Computed values

monoclinic Cu2InAlO4 (space group P2/m) was studied in GGA-PBE, where its cell volume per atom equals 12.2 Å3/atom.

CdCuW2O8 (space group P2) was studied in r²SCAN (remark: doubtful: it includes the strain energy of another functional's geometry), where its formation energy from the elements equals -1.85 eV atom⁻¹.